r2SCAN run on cubic cobalt aluminum silicide (Co2Al3Si) (Fd-3m, cubic) finished: calculated band gap = 0.00 eV
r²SCAN+U run on Ni2O(SO4) (I41/amd) finished: elastic constant (C11) = 230 GPa, elastic constant (C12) = 114 GPa, elastic constant (C13) = 100 GPa, elastic constant (C33) = 196 GPa, elastic constant (C44) = 74.9 GPa, elastic constant (C66) = 62.4 GPa